Computed values

Compound & Space group & Case & Functional & Result \\
\hline
AuLi & P6₃/mmc, no. 194 & - & DFT (LDA) & DOS within ~0.2 eV of EF 0.239 states/eV per atom; mean Fermi velocity ⟨vF⟩ 8.265 10⁵ m/s \\
B2 ScRu & - & under 4 GPa & DFT-PBE & DOS within ~0.2 eV of EF 0.914 states/eV per atom; mean Fermi velocity ⟨vF⟩ 5.175 10⁵ m/s \\
Hf₂W₂N₅ & C2/m, no. 12 & +4.5% (001) biaxial strain & DFT (LDA) & DOS within ~0.2 eV of EF 0.260 states/eV per atom; E_strained − E_unstrained 74.44 meV per atom; mean biaxial stress (tension positive) 22.67 GPa \\
RbSn2PCl6 & P4/mmm & -1.2% biaxial strain in the (100) plane & PBE+D3(BJ) & DOS within ~0.2 eV of EF 1.411 states/eV per atom \\
In₂SbF & P6̄m2, no. 187 & - & rev-vdW-DF2 & DOS within ~0.2 eV of EF 0.413 states/eV per atom \\
C15 LaNi₂ & - & - & DFT (LDA) & DOS within ~0.2 eV of EF 0.551 states/eV per atom \\
ZrNb₃Si₂Ge₂ & Pmm2, no. 25 & +0.8% (001) biaxial strain & DFT-PBEsol & DOS within ~0.2 eV of EF 0.550 states/eV per atom; mean biaxial stress (tension positive) 2.730 GPa \\
ZrTiN₂ & P6̄m2, no. 187 & - & r2SCAN+rVV10 & DOS within ~0.2 eV of EF 0.279 states/eV per atom \\
MoPtS₄ & P6̄m2, no. 187 & - & LDA (VWN) & DOS within ~0.2 eV of EF 0.523 states/eV per atom \\
TaNb2C3 & Immm & -2% biaxial strain in the (001) plane & DFT (LDA) & DOS within ~0.2 eV of EF 0.319 states/eV per atom; E_strained − E_unstrained 19.70 meV per atom; mean biaxial stress (tension positive) -14.98 GPa \\
CdSiP₂ (cadmium silicon diphosphide) & P3m1, no. 156 & - & DFT-PBE & DOS within ~0.2 eV of EF 0.332 states/eV per atom; mean Fermi velocity ⟨vF⟩ 3.834 10⁵ m/s \\
WMoN₂ & P3m1, no. 156 & under 6 GPa & DFT-PBE & DOS within ~0.2 eV of EF 0.329 states/eV per atom \\
Li2IrIn & F-43m & at 5 GPa & DFT-r2SCAN & DOS within ~0.2 eV of EF 0.285 states/eV per atom; mean Fermi velocity ⟨vF⟩ 8.594 10⁵ m/s \\
AgIn₄ & I4/mmm, no. 139 & - & DFT-r2SCAN & DOS within ~0.2 eV of EF 0.402 states/eV per atom \\
W₃Al & Pm3̄n, no. 223 & in the V₃Al lattice & DFT-PBEsol & DOS within ~0.2 eV of EF 0.342 states/eV per atom; G_Hill 212.6 GPa; E_VRH 548.5 GPa; elastic stiffness coefficient c11 823.8 GPa; elastic stiffness coefficient c12 240.8 GPa; elastic stiffness coefficient c44 171.8 GPa \\
beta-cobalt monoaluminide & - & [111] axis strained uniaxially by -1% & LDA (VWN) & DOS within ~0.2 eV of EF 0.455 states/eV per atom; mean Fermi velocity ⟨vF⟩ 3.142 10⁵ m/s \\